| Compound | Space group | System | Theory | Remark | Result |
|---|---|---|---|---|---|
| reduced-density amorphous InGaZnO4 (ρ = 4.75 g cm⁻³) | - | O atom (bonded to 2 In and 1 Ga; 3.87 Å from the defect) at interstitial H (charge +1; as a hydroxyl; nearest metals Zn at 2.5 Å, In at 2.6 Å, Zn at 2.6 Å, In at 2.8 Å and In at 3.0 Å) | LAK on r²SCAN geometries | such values missed their lab check; a learned potential made the glass | ¹⁷O quadrupole coupling C_Q (eQV_zz/h) 3.29 MHz |
| MoO2(C2H5)Br* + H* -> MoO2Br* + C2H6* on Mo (110) | - | - | RPBE//rev-vdW-DF2 | the saddle is only one stage's, and another may be higher; DFT didn't follow the whole path | activation energy E_a (reference: reactants adsorbed separately) 1.38 eV |
| bixbyite indium(III) oxide | Ia-3 | In-site Bi (BiIn), 24d Wyckoff site, 6 O neighbors at an average of 2.19 Å, most favourable growth conditions, Δμ_Bi = -1.56 eV and Δμ_In = -2.98 eV relative to the elemental phases | r²SCAN with HSE06 band edges | not checked against measurements | formation energy (charge +2, Fermi level at VBM) -2.91 eV; formation energy (charge +1, Fermi level at VBM) -1.34 eV; formation energy (charge 0, Fermi level at VBM) 0.51 eV; energy of defect formation with the Fermi level at the gap centre -0.31 eV |
| OH-terminated anatase TiO2(001) (4.7 terminal OH nm⁻²) | - | O atom (in C6H15O3Ti; bonded to C and Ti) of the adsorbed product of the step O-Ti(OiPr)3* + H2O → O-Ti(OH)(OiPr)2* + iPrOH (earlier: Ti(OiPr)4 binds at O-H and loses OiPr as iPrOH), adsorbed at a surface density of 0.78 × 10¹⁴ per cm² | r²SCAN on r²SCAN+rVV10 geometries | the real surface's full reconstruction is left out; the product may have lower forms | net Bader charge of the oxygen atom in the ground state -1.12 e; Bader charge on O in the core-hole state, including the charge of the hole -0.69 e; core-hole-induced increase in the adsorbate's Bader electron count (overestimates CT) 0.26 |
| amorphous HfO2 with 6.7 OH per nm² | - | Hf atom (in C6H18HfN3; bonded to 3 N, and to 2 O of the surface) of the adsorbed product of the step O-H* + Hf(NMe2)4 → O-Hf(NMe2)3* + HNMe2, coverage 0.84 per nm² | HSE06 ΔSCF on r²SCAN+rVV10 geometries | its lab check passed, but had no case like this; one small patch, and a learned potential made the glass; its calibration, in a metal, may not carry over; the product may have lower forms; less sure for a transition metal in a compound | Hf 4f7/2 binding energy (referenced to the vacuum level of the adsorbate-free surface, calibrated to one measured line) 19.98 eV |
| SiH2Cl2 adsorbed on the clean In0.5Ga0.5As(110) surface | - | coverage 0.69 per nm², reacted: split into SiH2Cl (on As) and Cl (on Ga), 1 Si-Cl bond opened | rev-vdW-DF2//r²SCAN+rVV10 | the same calculation in r2SCAN+rVV10 missed its lab check; the alloy is an ordered stand-in; other products may be lower | ΔE_ads, reactive, from the gas phase (exothermic < 0) -1.04 eV |
| elementary step AlF2I* → AlF2* + I* at the Al/Ni-terminated (110) surface of NiAl | - | - | optB88-vdW//rev-vdW-DF2 | the same calculation in rev-vdW-DF2 missed its lab check; a bond is so stretched that an adsorbate may be little more than its pieces | activation energy from the adsorbed reactant 0.11 eV |
| WHF + F channel of gas-phase WHF2 dissociation | - | - | PBE0-D3(BJ)//ωB97X-D3(BJ) | not checked against measurements; a ground state's spin is unsure | bond dissociation energy at 0 K 5.75 eV |
| silicon-I | - | Rh at a substitutional site (RhSi), total magnetic moment 1 μB for q = 0 and 0 μB for q = -1 | HISS | from an extrapolated curve; such barriers missed their lab check, and real ones can be far lower | classical barrier for electron capture at charge state 0 (configuration-coordinate diagram) 0.03 eV |
| 4H-silicon carbide | - | N–O defect pair (N_C–O_i), 4H polytype, charge -1, on the C site with 4 Si at 1.89 Å, atom: N with 4 Si at 1.76 to 2.07 Å and 1 O at 2.23 Å, part of the defect | r²SCAN ΔSCF | such values missed their lab check | ΔE_B(N 1s) relative to N_C (q = +1) -2.01 eV; N 1s initial-state CLS vs. N_C (q = +1) -2.03 eV; final-state screening term in ΔE_B(N 1s) relative to N_C(q = +1) 0.02 eV |
| clean Cu(111) | - | reaction C4H4N* + H2 → pyrrole + H* at a full inhibitor layer of pyrrole (bound by pyrrole → C4H4N* + ½ H2; 4.0 per nm²), A = 1.48 nm² per cell | r²SCAN+rVV10 | - | ΔE_ZPE of the transition state with respect to the isolated reactants 0.07 eV |
| B-Ta2O5 | C2/c | interstitial Pd | hybrid DFT (HSE06) | a lower state may be missing; this method missed its lab check on levels | ZPL position for hole capture by a center of charge +1 2.65 eV; d_FC (hole capture, initial charge state +1) 1.42 eV; mean phonon energy E_ph for capture of a hole by the +1 charge state 50 meV; S (Huang–Rhys, lower bound) for h⁺ capture at q = +1 28.2; classical activation barrier to radiationless hole capture at a centre of charge +1 0.27 eV; vertical emission energy for radiative hole capture by the +1 state 1.23 eV |